DFT results

Task: estimate the rVV10 result for HfSn2S6 (P-31m).
Answer: formation enthalpy -0.83 eV/atom

Task: estimate the WC result for ruthenium substituting for niobium (Ru_Nb) in orthorhombic potassium niobate (1 out of 8).
Answer: total spin magnetic moment of the cell 3 μB and maximum spin magnetic moment on a single atom 1.648 μB

Task: estimate the r²SCAN+D3(BJ)-ATM result for the (11-20) face of NaYSSe (R3m) (4.0 Å thick film).
Answer: conduction band minimum below the vacuum level 2.43 eV

Task: estimate the vdW-DF-C09 result for the (100) face of YMn2Si2 (I4/mmm) (3.8 Å thick film) (remark: doubtful: it includes the strain energy of another functional's geometry).
Answer: surface energy σ 2.53 J m⁻²

Task: estimate the DFT (r2SCAN) result for a neutral Rh vacancy (site 2 of 2) in Rh3Pt (I4/mmm) (32-atom cell).
Answer: average outward relaxation of the first-neighbor shell around the defect -0.024 Å and largest displacement magnitude among host-lattice atoms 0.044 Å

Task: estimate the DFT (r2SCAN) result for the neutral copper self-interstitial (Cu_i) in BaCuAs (P6_3/mmc) (simulation box of 24 atoms).
Answer: largest displacement magnitude among host-lattice atoms 0.455 Å

Task: estimate the WC result for the (11-20) face of Cd2Zn3Se5 (R3m) (6.1 Å thick film).
Answer: ionization potential 5.79 eV

Task: estimate the BLYP result for cadmium substituting for tungsten (Cd_W) in D019 WIr3 (1 out of 6) (remark: doubtful: it includes the strain energy of another functional's geometry).
Answer: substitution energy E_sub 1.54 eV

Task: estimate the hybrid DFT (HSE06) result for B substituting for C in gamma-MoC (P-6m2) (1 in 18).
Answer: average DOS within approximately ±0.4 eV of the Fermi level 0.189 states/eV per atom

Task: estimate the DFT (r2SCAN) result for ZrCoSi (P2_1/m).
Answer: V/N 14.6 Å³ per atom

Q: What does HISS give for MgPbSnSe3 (P3m1)?
A: The calculated max. energy gap near E_F is 0.663 eV and the calculated electronic gap between occupied and empty levels is 0.663 eV.

Task: estimate the DFT (r2SCAN) result for the (11-20) face of HfTiPd4Al2 (P-6m2) (10.6 Å thick film).
Answer: surface energy σ 1.87 J m⁻²

Task: estimate the rev-vdW-DF2 result for lithium substituting for palladium (Li_Pd) in BaPdGa6 (P4/mmm) (1 out of 4) (remark: doubtful: it includes the strain energy of another functional's geometry).
Answer: substitution energy E_sub 1.17 eV

Task: estimate the HSE12s result for a (110)-oriented slab of Ti2TaBi (t ≈ 12 Å, outermost Bi atoms replaced with Sb).
Answer: calculated electronic band gap 0.00 eV

Q: What does optPBE-vdW give for Pt substituting for Cu in Cu2B2S3Se (C2) (1 in 8)?
A: The calculated max. energy gap near E_F is 1.161 eV and the calculated electronic gap between occupied and empty levels is 0.000 eV.

Task: estimate the hybrid DFT (HSE06) result for the (001) surface of Fe5Co6Al (Immm) (11.9 Å film).
Answer: work function 4.90 eV